DFT results

stepped Si(001)-(2×1) with rebonded SB steps, H-terminated except at the reaction site, reaction SiF4(g) → SiF3* + F* (dissociative adsorption) at two neighbouring rebonded atoms at a step's foot (bare Si and bare Si), 4.73 nm² cell / transition-state theory on r²SCAN+rVV10 (remark: this method missed its lab check on barriers) / log10 of the rate in s⁻¹ per unoccupied site for gas-phase reactant at 1 Torr crossing the barrier at 400 °C: 0.5 / log10 of the rate in s⁻¹ per unoccupied site for gas-phase reactant at 1 Torr crossing the barrier at 600 °C: 1.0 / log10 of the rate in s⁻¹ per unoccupied site for gas-phase reactant at 1 Torr crossing the barrier at 800 °C: 1.4 / log10 of the rate in s⁻¹ per unoccupied site for gas-phase reactant at 1 Torr crossing the barrier at 1000 °C: 1.6
reduced-density amorphous InGaZnO₄ (ρ = 4.75 g cm⁻³), O atom (neighbours Zn at 1.95 Å (which has 4 O), In at 2.09 Å (5 O), In at 2.09 Å (3 O); 3.78 Å from the defect) at an O vacancy holding one H (charge 0; as H on metal; the missing O was bonded to 2 In and 1 Ga; nearest metals Ga at 1.7 Å, In at 1.9 Å, Ga at 3.3 Å, In at 3.4 Å and Zn at 3.7 Å) / LAK on r²SCAN geometries (remark: a learned potential made the glass; this form is never the stable one in HSE06) / l = 0 component of the spin population in the atom's PAW augmentation sphere: 0.009 electrons / p-projected spin density integrated over the atomic PAW sphere: 0.058 electrons
the gas-phase dissociative electron attachment e⁻ + MgH2 → MgH + H⁻ / PBE0-D3(BJ)//ωB97X-D3(BJ) (remark: not checked against measurements) / 0 K thermochemical threshold energy: 2.20 eV
amorphous indium gallium zinc oxide with an atomic ratio of In:Ga:Zn = 5:1:6, In atom (neighbours O at 2.06, 2.06, 2.14, 2.15 and 2.18 Å; nearest metal Zn at 3.18 Å; 2.43 Å from the defect) at interstitial H (charge +1; as a hydroxyl; nearest metals Zn at 2.3 Å, In at 2.4 Å, In at 2.5 Å, Zn at 2.6 Å and In at 3.0 Å) / HSE06 ΔSCF on r²SCAN geometries (remark: not checked against measurements; a learned potential made the glass; without the cell's charged background, about 0.2 eV higher per unit of positive charge) / ΔEB(In 3d) with respect to the pristine-film In average: 0.15 eV
O-covered Ir(111) (1.0 O atoms per nm² on the terrace), etch step *IrO + *O → IrO2(g) (the Ir is an adatom, and takes O from the terrace), 1.02 nm² cell / RPBE//r²SCAN+rVV10 (remark: not checked against measurements; a structure isn't fully relaxed; the open-shell product is less sure) / product desorption energy from the most stable adsorption geometry found: 2.93 eV
a-HfO₂ with an OH site density of 6.7 sites/nm², reaction O-H* + HfCl4 → O-HfCl3* + HCl at a full inhibitor layer of CF3COOH (bound by CF3COOH + OH* → C2O2F3* + H2O; 4.2 per nm²), less one molecule per cell,, 1.19 nm² cell, gas at 10 Pa / transition-state theory on r²SCAN+rVV10 (remark: not checked against measurements; from a constrained structure, not a true saddle; one patch of a glass that a learned potential made; the products lie above the transition state; with estimated vibrations) / lg(r_net / s⁻¹) per site, competing pathways excluded, T = 150 °C: -2.1 / lg(r_net / s⁻¹) per site, competing pathways excluded, T = 250 °C: -1.4 / lg(r_net / s⁻¹) per site, competing pathways excluded, T = 350 °C: -0.9
unsupported ultrathin film of alpha-phase Al₂O₃ (corundum, R3̄c) consisting of 8 cation layers parallel to (011̄2), indexed on a 4.8 × 4.8 × 13.0 Å cell, 2×2 cell, bare, doped with 1 Y for Al per 97 Å² cell, dopants in the second cation layer / PBEsol on r²SCAN+rVV10 geometries (remark: not checked against measurements) / solution energy (taking up bixbyite Y2O3 and giving off corundum): 1.667 eV per Y / vacuum-level step change ΔΔE_vac (doped minus undoped, dopant side minus opposite side): 0.07 eV
silicon nitride wet-etch step in which aqueous H₃O⁺ breaks the Si-N bond of the model cluster Si(NH₂)₂(OH)-NHSiH₃ by acid hydrolysis, 3 further explicit waters, etchant at 1 mol/L, associative path / r²SCAN-D4/SMD//B3LYP-D4 (remark: this method missed its lab check; probably overstates the barrier, as another protonated group would leave first; ωB97M-V's Si-N barriers are far below those from measured etch rates) / Gibbs free energy barrier at 25 °C (largest rise from the reactants or any preceding minimum): 49.7 kJ/mol / log10 of the per-bond transition state theory rate in s⁻¹ at 25 °C in 1 M etchant: 4.1
encounter complex in the gas-phase protolytic reaction of MoF₅ with HI yielding MoF₄I and HF, doublet / PW6B95-D3(BJ)//ωB97X-D3(BJ) (remark: not checked against measurements) / H − H(separated reactants) at 298 K: -24.1 kJ/mol
hydroxylated m-ZrO₂(1̄11), bridging OH coverage 4.5 nm⁻², reaction O-H* + MoO2Cl2 → O-MoO2Cl* + HCl, 1.33 nm² cell, gas at 10 Pa / transition-state theory on rev-vdW-DF2//r²SCAN+rVV10 (remark: this method missed its lab check on sticking probabilities; a higher saddle may lie on the way; includes a rearrangement of the surface; the saddle covers only part of the step) / lg(r_net / s⁻¹) per site, competing pathways excluded, T = 150 °C: 4.3 / lg(r_net / s⁻¹) per site, competing pathways excluded, T = 250 °C: 4.2 / lg(r_net / s⁻¹) per site, competing pathways excluded, T = 350 °C: 4.2 / lg(r_net / s⁻¹) per site, competing pathways excluded, T = 450 °C: 4.1
hydroxylated β-Ga₂O₃(010) with a terminal-OH coverage of 5.8 per nm² and a bridging-OH coverage of 5.8 per nm², reaction O-H* + SnBr4 → O-SnBr3* + HBr (first ligand exchange), 1.37 nm² cell / transition-state theory on rev-vdW-DF2//r²SCAN+rVV10 (remark: r2SCAN+rVV10 missed its lab check on barriers; a higher saddle may lie on the way; a lower path may exist; the products lie above the transition state) / lg(k/s⁻¹), adsorbed state → TS, at 400 °C: 3.6
methylated amorphous SiO₂ with 2.8 × 10¹⁴ Si-CH₃/cm² and 1.4 × 10¹⁴ OH/cm² (SiOCH model), reaction O-H* + HfCl4 → O-HfCl3* + HCl at a full inhibitor layer of acetic acid (bound by AcOH + OH* → C2H3O2* + H2O; 0.7 per nm²), 1.45 nm² cell / r²SCAN+rVV10 (remark: not checked against measurements; one patch of a glass that a learned potential made; the slab may have a lower form) / transition-state energy relative to the separated reactants: 0.28 eV / ETS − EIS, with the adsorbed state as initial state (IS): 1.27 eV / transition-state energy difference between the inhibited and uninhibited surfaces (inhibited − uninhibited, each at its best site): 0.57 eV / reaction energy with the products still adsorbed, referenced to the separated reactants: 0.09 eV / energy of the separated products relative to the separated reactants: 0.36 eV
reaction Ru(cymene)(tmm)* → Ru(cyclo[C(CH(CH3)2)CHCHC(CH2)CHCH])(tmm)* + H* on Ru(0001) precovered with 10.1 H per nm², 1.59 nm² cell, cymene: p-cymene, tmm: trimethylenemethane / r²SCAN+rVV10//rev-vdW-DF2 (remark: the same calculation in rev-vdW-DF2 missed its lab check on clean surfaces' barriers; the search may have missed a lower arrangement of the layer) / forward barrier Ea,fwd, referenced to the adsorbed reactant: 0.18 eV / ΔETS relative to the clean surface (gas-phase reference for both): 0.46 eV
clean monoclinic HfO₂(1̄11) surface, reaction Hf* + 4 CH3COOH(g) → Hf vacancy holding 4 H + Hf(CH3COO)4(g) at a top Hf atom (originally bonded to 6 O), 1.31 nm² cell / HSE06-D3(BJ)//r²SCAN+rVV10 (remark: r2SCAN+rVV10 missed its lab check on which materials etch; the last uptake includes an O atom's return to its site) / overall energy of reaction per atom etched: -1.74 eV
Zn and Ti co-doped wurtzite Al₀.₇₅Sc₀.₂₅N (8.33% and 8.33% of cation sites, respectively), stress-free, one quasi-random Al28Sc12Ti4Zn4N48 cell / r2SCAN / κ⊥ (static, perpendicular to c, fixed strain): 10.13 / clamped static relative permittivity along the c axis: 14.08
Al1 Zr1 in Cmcm, zirconium–aluminum divacancy / PBEsol + transition-state theory with r²SCAN vibrations (remark: the same calculation in r2SCAN missed its lab check on diffusion in compounds; a lower path may exist) / log₁₀ of the defect's own diffusivity parallel to b (cm²/s, not multiplied by defect concentration) at 300 °C: -19.9